DFT results

- Li₁₂SnSb₃ (No. 221): r²SCAN net magnetic moment 0.00 μB/atom
- LiPdIn₂ (No. 225): r²SCAN net magnetic moment 0.00 μB/atom